Computed values

1. Au10CdSn in No. 5: SevenNet-l3i5 (machine-learned potential) (remark: without LO-TO splitting) highest zone-center phonon 139 cm-1